C vacancy near the 4H-SiC/nitrided SiO2 interface, polar faces, 1.3 Å into the 4H-SiC from interface 1, the Si face, (0001), of 4H-SiC against nitrided SiO2, at a site bonded to 4 Si
functional: HSE06
remark: one site in one model; the defect moves or rebonds away from this site; this method missed its lab check
ε(+2/+1) − E_VBM, 4H-SiC: 1.61 eV
+2/+1 ionization level below the CBM of 4H-SiC: 1.52 eV
(+2/+1) charge transition level above the VBM of amorphous SiO2: 4.16 eV
trap depth below the conduction band of amorphous SiO2, +2/+1 transition: 3.31 eV
ε(+1/0) − E_VBM, 4H-SiC: 1.90 eV
+1/0 ionization level below the CBM of 4H-SiC: 1.24 eV